With LAK on r2SCAN geometries, we obtain for an O atom (bonded to 2 In and 1 Ga at 1.90 to 2.14 Å) in amorphous In-Ga-O with In:Ga = 2:1 (quenched structure 5, no defects) (remark: such values missed their lab check; a learned potential made the glass) a ¹⁷O quadrupolar coupling constant C_Q of 5.29 MHz.
Calculations on an O atom (bonded to 3 Ga; 3.48 Å from the defect) at interstitial H (charge -1; as a hydroxyl; nearest metals Ga at 2.4 Å, Ga at 2.5 Å, Ga at 2.7 Å, Ga at 3.3 Å and Ga at 3.3 Å) in amorphous Ga2O3 with HSE06 on r2SCAN geometries (remark: such values missed their lab check; a learned potential made the glass; metals trap two of the electrons; includes a lasting rearrangement of the glass) yield a ¹⁷O quadrupolar coupling constant C_Q of 5.02 MHz.
Calculations on an O atom (bonded to 3 In and 1 Ga at 1.88 to 2.33 Å) in amorphous In-Ga-O with In:Ga = 3:1 (quenched structure 7, no defects) with r2SCAN with semicore states (remark: such values missed their lab check; a learned potential made the glass) yield a ¹⁷O quadrupolar coupling constant C_Q of 2.73 MHz.
Calculations on an O atom (bonded to 4 Zn; 3.15 Å from the defect) at an O vacancy (charge 0; the missing O was bonded to 5 Zn; nearest metals Zn at 1.9 Å, Zn at 2.0 Å, Zn at 2.1 Å, Zn at 2.4 Å and Zn at 2.6 Å) in amorphous Ga-Zn-O with Ga:Zn = 1:5 with HSE06 on r2SCAN geometries (remark: such values missed their lab check; a learned potential made the glass) yield a ¹⁷O quadrupolar coupling constant C_Q of -1.15 MHz.
Calculations on an O atom (bonded to 1 In and 2 Ga; 3.13 Å from the defect) at an O vacancy (charge +2; the missing O was bonded to 3 In and 1 Ga; nearest metals Ga at 2.3 Å, In at 2.3 Å, In at 2.4 Å, In at 2.7 Å and Ga at 2.9 Å) in amorphous In-Ga-O with In:Ga = 1:2 with r²SCAN (remark: such values missed their lab check; a learned potential made the glass) yield a ¹⁷O quadrupolar coupling constant C_Q of -3.13 MHz and an EFG asymmetry parameter η of 0.79.
Calculations on an O atom (bonded to 3 In and 1 Ga at 1.86 to 2.28 Å) in amorphous InGaZnO_x (In/Ga/Zn molar ratio 10/1/1) (quenched structure 7, no defects) with r2SCAN with semicore states (remark: such values missed their lab check; a learned potential made the glass) yield a ¹⁷O quadrupolar coupling constant C_Q of -2.31 MHz.
With HSE06 on r2SCAN geometries, we obtain for an O atom (bonded to 2 In and 1 Ga; 2.51 Å from the defect) at an O vacancy with one H 3.6 Å away (charge -1; as H on metal; the missing O was bonded to 3 In; the metals nearest to the vacant site are Ga at 1.7 Å, In at 1.7 Å, In at 2.3 Å, In at 3.1 Å and In at 3.1 Å) in amorphous InGaZnO_x (In/Ga/Zn molar ratio 3/1/1) (remark: such values missed their lab check; a learned potential made the glass; it may ionize in a larger cell; metals trap two of the electrons, and in HSE06 such forms are almost never as stable as charge +1) a ¹⁷O quadrupolar coupling constant C_Q of 4.70 MHz.
With HSE06 on r2SCAN geometries, we obtain for an O atom (bonded to 2 Ga and 1 Zn; 3.10 Å from the defect) at interstitial H (charge -1; as H on metal; nearest metals Ga at 1.6 Å, Zn at 2.2 Å, Zn at 2.8 Å, Ga at 2.9 Å and Ga at 3.0 Å) in amorphous Ga-Zn oxide (Ga:Zn = 5:1) (remark: such values missed their lab check; a learned potential made the glass; usually not the lowest form at this charge) a ¹⁷O quadrupolar coupling constant C_Q of 6.01 MHz.